Computed values

* Sc3In2N5 in C2/m: GGA-PBEsol (remark: doubtful) hole conductivity effective mass (directional harmonic mean) 0.800 m0
* LaAgSi in #109, biaxial ε_∥ = +2.4%, (001) plane: r²SCAN density of electronic states g(E) within roughly 0.2 eV on either side of the Fermi level 0.670 states/eV per atom, E(ε) − E(0) 9.783 meV per atom, average in-plane stress (tensile positive) 2.666 GPa